crystal & symmetry & functional & remark & energy relative to the composition-weighted average of Ti2Nb4Ni9 and Zr4Ti2Ni9 in their Cm forms [meV atom⁻¹] \\
\hline
Zr3Ti2NbNi9 & Cm, monoclinic & MACE-MPA-0 (machine-learned potential) & - & 4.364 \\
Zr2Ti2Nb2Ni9 & P1, triclinic & hybrid DFT (HSE06) & doubtful: it includes the strain energy of another functional's geometry & 11.30 \\